Simulation summary

According to TM, Cr₂TaMoC₄ (Pmm2) (Pmm2 order with 67% unlike pairs) (remark: doubtful: it includes the strain energy of another functional's geometry) has an energy relative to the Pmm2 order with 44% unlike pairs of -23.41 meV/atom.